| formula | system | theory | remark | ¹⁷O quadrupole coupling C_Q (eQV_zz/h) [MHz] | asymmetry parameter η of the electric field gradient tensor |
|---|---|---|---|---|---|
| glassy InGaZnO₄ | O atom (bonded to 3 In and 1 Ga; 3.27 Å from the defect) at an O vacancy holding one H (charge +1; as H on metal; the missing O was bonded to 1 In, 1 Ga and 2 Zn; nearest metals Ga at 1.9 Å, Zn at 2.3 Å, Zn at 2.4 Å, In at 2.5 Å and Zn at 3.2 Å) | r2SCAN meta-GGA | such values missed their lab check; a learned potential made the glass | -2.66 | 0.87 |